Computed values

Within HSE06 on r2SCAN+rVV10 geometries, the (010) 180° domain wall in orthorhombic Pca21 ZrO2 (wall preserving the tetragonal pattern but offsetting the polar layers by half a cell, Δa/a = +3% and Δb/b = 0% at right angles to the polar axis) (remark: not checked against measurements; no true barrier, as the top lies below an end in this method) is found to have a barrier for the whole wall to move one step (with oxygen staying in its cation tetrahedron) of -16.7 mJ/m². Within rev-vdW-DF2, cleavage of acac* into CH3C(O)CC(CH3)O* and H* on Co/Si-terminated CoSi2(110) (acac: acetylacetonate) is found to have a C-H distance in the transition state (breaking bond) of 1.88 Å, a magnitude of the transition state's imaginary frequency (rigid slab) of 577 cm-1, a net Bader charge on the adsorbate in the transition state of -2.37 e and a zero-point correction to the forward barrier of -0.17 eV. Within transition-state theory with Eckart tunneling on ωB97M-V//ωB97X-D3(BJ), the protolytic elimination of H2 from GeH4 + CH3CH(CH3)OH to form GeH3OCH(CH3)2 in the gas phase (remark: this method missed its lab check on rates) is found to have a log10 of the reaction probability per collision (100 °C, high-pressure limit) of -28.4, a log10 of the reaction probability per collision (200 °C, high-pressure limit) of -23.5, a log10 of the reaction probability per collision (300 °C, high-pressure limit) of -20.1 and a log10 of the reaction probability per collision (400 °C, high-pressure limit) of -17.7. Vacancy-assisted bismuth migration in molybdenum phosphide (MoP) (P-6m2, No. 187) (P-substitutional, in a pair with V_P, rich limits at Δμ_i = 0 or zero vacancy formation energy, whichever is reached first, without other compounds) was studied in r²SCAN (remark: this method missed its lab check; diffusion in real samples may be far faster), where its activation energy of diffusion with equilibrium vacancies (Mo-rich) equals 4.24 eV and its activation energy of diffusion with equilibrium vacancies (P-rich) equals 5.65 eV. The band of the symmetric C-H stretch of CH3 bonded to Al and Rh (one mode per cell) at the reacting site before the step Cl* + AlMe2* → AlMe2Cl (earlier: AlMe2Cl monomer dissociates at its bond to Cl) on Rh(111) (clean) (1.0 nm² supercell) was studied in r2SCAN+rVV10, where its mean length of the stretching bonds equals 1.098 Å and its Cartesian force constant between the bond's two atoms (along the bond) equals 28.9 eV/Å². Within binary-encounter-Bethe (BEB) theory on G0W0 levels//ωB97X-D3(BJ), gaseous NEt (name: ethylnitrene) (remark: not checked against measurements) is found to have a total electron-impact ionization cross section at 12 eV of 0.0885 Å², a total electron-impact ionization cross section at 15 eV of 0.617 Å², a total electron-impact ionization cross section at 20 eV of 2.21 Å², a total electron-impact ionization cross section at 30 eV of 4.73 Å², a total electron-impact ionization cross section at 50 eV of 6.93 Å² and a total electron-impact ionization cross section at 70 eV of 7.47 Å². Within r2SCAN with a full core hole, an O atom (neighbours In at 2.11 Å (which has 5 O), In at 2.18 Å (5 O), In at 2.27 Å (6 O), In at 2.27 Å (6 O); 2.71 Å from the defect) at an O vacancy (charge 0; the missing O was bonded to 4 In; nearest metals In at 2.0 Å, In at 2.1 Å, In at 2.3 Å, In at 2.8 Å and In at 3.4 Å) in amorphous In2O3 (a-In2O3) (broadening of 1 eV, energy axis shifted so the ZnO peak matches experiment) (remark: not checked against measurements; a learned potential made the glass; the structure isn't a minimum in HSE06; it may ionize in a larger cell) is found to have a peak cross-section of the O K-edge absorption (1st of 3 peaks) of 1.25 Mb, a peak cross-section of the O K-edge absorption (2nd of 3 peaks) of 0.58 Mb and a peak cross-section of the O K-edge absorption (3rd of 3 peaks) of 0.71 Mb. A pair made of an arsenic substitutional and a single vacancy (As_Ge–V_Ge) in germanium-I (at the measured lattice, charge 0, spin 1/2, about Cs symmetry, nucleus: Ge with 3 Ge at 2.47 to 2.48 Å, with the most spin) was studied in r2SCAN on HSE06 geometries (remark: probably depends on the cell's size; sensitive to the k-mesh; rough, as it's sensitive to the k-mesh; the isotropic part lacks core polarization), where its isotropic ⁷³Ge hyperfine coupling a equals -152 MHz and its axial ⁷³Ge hyperfine coupling b (A∥ = a + 2b) equals -13.2 MHz. SiH4 on the Si-terminated TiSi2(111) slab (Strukturbericht C54, initial I adatom density 6.6 per nm²) (1.36 nm² surface supercell) was studied in RPBE//rev-vdW-DF2 (remark: the same calculation in rev-vdW-DF2 missed its lab check on clean surfaces; the surface itself rearranges; an adsorbed state may be short-lived; a pose with a barely broken bond is lower), where its change in adsorption energy from the clean surface (positive if weaker) equals 0.02 eV. Within r²SCAN, an O atom (bonded to 2 Ga and 1 Zn; 2.99 Å from the defect) at an O vacancy with one H 2.9 Å away (charge -1; as H on metal; the missing O was bonded to 1 In, 1 Ga and 2 Zn; the metals nearest to the vacant site are Ga at 1.7 Å, In at 1.9 Å, Zn at 2.2 Å, Zn at 2.3 Å and In at 3.6 Å) in amorphous In-Ga-Zn-O (In:Ga:Zn = 3:2:1) (remark: not checked against measurements; a learned potential made the glass; it may ionize in a larger cell; metals trap two of the electrons, and in HSE06 such forms are almost never as stable as charge +1; without the cell's charged background, about 0.2 eV higher per unit of positive charge; with the core hole its sign may differ) is found to have an initial-state O 1s binding-energy shift (relative to its element's mean in the defect-free film) of -0.26 eV and an initial-state O 1s binding-energy shift (relative to the same atom without the defect) of -0.32 eV. SiMe3Cl adsorbed on α-quartz SiO2(0001) with 9.7 F per nm² (non-dissociative adsorption, θ = 0.70 nm⁻²) was studied in HSE06-D3//r2SCAN+rVV10 (remark: not checked against measurements), where its adsorption energy (negative if bound) equals -0.34 eV. the gas-phase dissociative electron attachment e⁻ + Cu(OH)(iPr-amd) → Cu(iPr-amd) + OH⁻ (iPr-amd: N,N'-diisopropylacetamidinato) was studied in B2GP-PLYP-D3(BJ)//ωB97X-D3(BJ) (remark: not checked against measurements), where its thermochemical threshold energy at 0 K equals 0.87 eV. A lead-on-silicon substitution (Pb_Si) in beta-silicon nitride (charge -1, spin 1/2, about Cs symmetry, nucleus: Si with 4 N at 1.70 to 1.73 Å, 5.89 Å from the atom with the most spin, mean of 2 alike) was studied in HSE (remark: this charge is never the stable one; the isotropic part lacks core polarization), where its isotropic ²⁹Si hyperfine coupling a equals -9.48 MHz and its axial ²⁹Si hyperfine coupling b (A∥ = a + 2b) equals -0.47 MHz. Within GGA-PBEsol, HfO2:(Sr,Ta) in the polar Pca2₁ phase, on 3.12% and 6.25% of cation sites respectively (stress-free, Hf29Ta2SrO64 SQS supercell, one configuration) (remark: not checked against measurements) is found to have a lattice constant a of 5.237 Å, a lattice constant b of 5.026 Å and a lattice constant c of 5.053 Å. Within ωB97M-V//ωB97X-D3(BJ), gaseous Cu(CH3N(CH3)CH2CH(CH2)O)(dmap) (dmap: 1-dimethylamino-2-propoxide) (remark: a species has a lower, rearranged form) is found to have a ground-state spin multiplicity of 1. near-interface Ge dangling bond (back bonds: 2 Ge, 1 O) in Al2O3 on Ge(001) (0.9 Å into the Ge from interface 1, the upper (001) face of Ge against Al2O3, total charge 0, reaction: Ge• + HCl → Ge-Cl + H) was studied in r²SCAN (remark: one path at one site in one model; the released atom ends up bonded, not free; not checked against measurements), where its forward barrier equals 0.24 eV. gaseous TaCl(OH) (name: chloro(hydroxo)tantalum) was studied in G0W0@ωB97X-D3(BJ)//ωB97X-D3(BJ) (remark: not checked against measurements; a ground state's spin is unsure), where its binding energy of occupied level 1 (counted from the highest, with levels of like energy grouped) equals 7.4 eV, its binding energy of occupied level 2 (counted from the highest, with levels of like energy grouped) equals 8.4 eV, its binding energy of occupied level 3 (counted from the highest, with levels of like energy grouped) equals 11.8 eV, its binding energy of occupied level 4 (counted from the highest, with levels of like energy grouped) equals 12.7 eV, its binding energy of occupied level 5 (counted from the highest, with levels of like energy grouped) equals 13.0 eV and its binding energy of occupied level 6 (counted from the highest, with levels of like energy grouped) equals 18.0 eV. A PKA on the S sublattice of molybdenum disulphide (MoS2) (2H stacking, CN = 3 (Mo), 150-atom cell, 0 K, cell parameters from r2SCAN+rVV10, launched in the [-1 0.04 0.96 0.42] direction, 4° off the nearest bond, miss distance 0.2 Å from the Mo atom 2.4 Å in front, one MD trajectory, 24.8 eV PKA) was studied in r2SCAN molecular dynamics, where its potential energy over the perfect crystal's (at 3.71 fs) equals 2.22 eV, its potential energy over the perfect crystal's (at 5.69 fs) equals 6.54 eV, its potential energy over the perfect crystal's (at 7.98 fs) equals 14.72 eV, its potential energy over the perfect crystal's (at 12.42 fs) equals 15.26 eV, its potential energy over the perfect crystal's (at 18.01 fs) equals 3.41 eV and its potential energy over the perfect crystal's (at 26.3 fs) equals 6.17 eV. O interstitial near the amorphous HfO2/amorphous InGaZn4O7 interface (layer: amorphous HfO2, distance from interface 1: 2.4 Å, bonded atoms: 3 Hf + 1 O (charge +2), 4 Hf (charge -2)) was studied in TASK (remark: one site in one model; one charge is only metastable; the glass itself may hold the carrier; the defect moves or rebonds away from this site; its depth differs with its charge; the same calculation in HSE06 missed its lab check), where its transition level above valence band of amorphous InGaZn4O7 (+1/0) equals -0.75 eV. A Zn atom (bonded to 4 O at 1.92 to 2.11 Å) in amorphous In-Ga-Zn oxide (In:Ga:Zn = 2:3:1) (defect-free, quenched sample 8) was studied in r²SCAN (remark: such values missed their lab check; a learned potential made the glass), where its quadrupole coupling C_Q of ⁶⁷Zn equals -23.3 MHz and its field-gradient asymmetry η equals 0.73. Within transition-state theory on r2SCAN+rVV10 with PBEsol's prefactor, a Pt adatom on Mo(100) (remark: this method missed its lab check on barriers; the slab's magnetism may be an artefact) is found to have a rate per path of hopping in the easiest direction (25 °C) of 0.00023 s⁻¹, a rate per path of hopping in the easiest direction (100 °C) of 0.37 s⁻¹, a rate per path of hopping in the easiest direction (250 °C) of 1700 s⁻¹ and a rate per path of hopping in the easiest direction (400 °C) of 180000 s⁻¹. Within harmonic transition-state theory on RPBE//rev-vdW-DF2, Si2Cl6(ads) → SiCl2SiCl3(ads) + Cl(ads) on Si-terminated Mo3Si(110) at an Cl precoverage of 7.4 nm⁻² (1.35 nm² surface supercell) (remark: the barrier may be too high, as the path starts above the reactants' lowest state; the layer rearranges into a higher form than its reference, and a lower one may exist; may be too fast, as any rise to the separated fragments isn't counted; the reactant is unbound in this method, so this means little) is found to have a log10 of the forward rate constant in s⁻¹ (200 °C) of -27.5, a log10 of the forward rate constant in s⁻¹ (300 °C) of -20.7 and a log10 of the forward rate constant in s⁻¹ (400 °C) of -15.9. Within harmonic transition-state theory on r2SCAN+rVV10//rev-vdW-DF2, the reaction of adsorbed Al(C2H5)3Br with adsorbed ZrBr3 to adsorbed Al(C2H5)2Br and adsorbed Zr(C2H5)Br3 on Al-terminated D0₂₃-ZrAl3(110) (remark: the same calculation in rev-vdW-DF2 missed its lab check on barriers) is found to have a log10 of the forward rate constant in s⁻¹ (200 °C, per site at unit coverages) of 8.5, a log10 of the forward rate constant in s⁻¹ (300 °C, per site at unit coverages) of 9.1, a log10 of the forward rate constant in s⁻¹ (400 °C, per site at unit coverages) of 9.6 and a log10 of the backward rate constant in s⁻¹ (300 °C, per site at unit coverages) of -0.3. A pair made of a carbon-on-boron substitution and a vacancy on the nitrogen sublattice (C_B–V_N) in hexagonal boron nitride (at the measured lattice, charge -2, atom: N with 2 B at 1.44 to 1.49 Å and 1 C at 1.85 Å, 1.3 Å from the defect) was studied in r²SCAN, where its Bader charge of N (ground state) equals -1.78 e and its change in the Bader charge of N (from the perfect crystal) equals 0.44 e. the step Si3H8* → SiH3SiH2* + SiH3* on the (111) surface of NiSi, Ni/Si-terminated, precovered with 0.6 iPr-dad per nm² (1.54 nm² cell, iPr-dad: 1,4-diisopropyl-1,4-diazabutadiene) was studied in rev-vdW-DF2 (remark: this method missed its lab check on clean surfaces' barriers; an adsorbed state may be short-lived; a lower path, on which other bonds change too, may exist), where its activation barrier from the adsorbed reactant equals 0.49 eV. Within GGA-PBEsol, InN (P63mc) (wurtzite structure) is found to have a lattice constant a of 3.536 Å and a lattice constant c of 5.711 Å. A C atom (in C9H17N2Zr; bonded to H, 2 C and Zr; one of 5 alike) of the adsorbed product of the step O-H* + ZrCp(NMe2)3 → O-Zr(C5H5)(NMe2)2* + HNMe2 on monoclinic HfO2(001) hydroxylated to 7.6 bridged OH groups/nm² (areal coverage of 0.95 per square nanometer) was studied in r2SCAN ΔSCF on r2SCAN+rVV10 geometries (remark: not checked against measurements; the product may have lower forms), where its core-level C 1s binding-energy shift (relative to C bonded to H, 2 C and Zr in gaseous ZrCp(NMe2)3) equals -0.04 eV, its initial-state part of the C 1s shift (relative to C bonded to H, 2 C and Zr in gaseous ZrCp(NMe2)3) equals 0.91 eV and its final-state (screening) part of the C 1s shift (relative to C bonded to H, 2 C and Zr in gaseous ZrCp(NMe2)3) equals -0.95 eV. A Ga atom (bonded to 4 O; 3.17 Å from the defect) at interstitial H (charge -1; as H on metal; nearest metals Ga at 1.6 Å, In at 2.5 Å, In at 2.8 Å, In at 3.0 Å and Ga at 3.2 Å) in a-InGaO (In:Ga = 2:1) was studied in r²SCAN (remark: such values missed their lab check; a learned potential made the glass; usually not the lowest form at this charge), where its quadrupole coupling C_Q of ⁷¹Ga equals 27.0 MHz and its field-gradient asymmetry η equals 0.37. Within r²SCAN, a rhodium-on-magnesium substitution (Rh_Mg) in rock-salt magnesium oxide (total magnetization (μB): 1 for q = 0, 2 for q = -1) (remark: such values missed their lab check) is found to have a relaxation energy (charge 0, from the geometry of charge -1) of 1.42 eV, a Huang Rhys factor (charge 0, from the geometry of charge -1) of 21, an effective phonon energy (charge 0, along the 0/-1 configuration coordinate) of 63 meV, a relaxation energy (charge -1, from the geometry of charge 0) of 1.55 eV, a Huang Rhys factor (charge -1, from the geometry of charge 0) of 23 and an effective phonon energy (charge -1, along the 0/-1 configuration coordinate) of 63 meV. a single Ni adatom at a densely packed step edge of Ir(100) was studied in r2SCAN+rVV10 (remark: functionals disagree on its spin), where its energy at the step's foot relative to the terrace equals -0.323 eV. Within r2SCAN+rVV10, the reaction Si-Si + CH3OH → Si-OCH3 + H-Si of one molecule with one Si-Si bond in hydrogenated amorphous silicon carbide (SiC:H) with 42% H (modelled as Si40C44H60) (at one 2.4 Å bond picked for a low transition state and for a low product, with the attacked Si bonded to 3 C and 1 Si, and the leaving Si to 3 C and 1 Si at angles of 96°, 101° and 118° to the bond, before the molecule comes) (remark: the glass is a bond-switching model) is found to have a Bader charge of the attacked Si of 2.12 e and a Bader charge of the leaving Si of 2.00 e. Manganese diffusing interstitially in nickel disilicide (NiSi2) (Fm-3m, No. 225) was studied in RPBE on r2SCAN geometries (remark: not checked against measurements), where its migration barrier (in all three dimensions) equals 3.31 eV and its solution energy at the highest saddle (against bulk Mn) equals 3.52 eV.